Calculated properties

1. CuMgRhSn [No. 216]: r2SCAN+rVV10 net magnetic moment μ 0.00 μB/atom
2. BLaSi2Tc2 [No. 123]: r2SCAN net magnetic moment μ 0.00 μB/atom
3. Ba2BiNbO6 [No. 148]: HSE06 net magnetic moment μ 0.00 μB/atom
4. BaMg4Si2H2 [P42/mnm]: r2SCAN net magnetic moment μ 0.00 μB/atom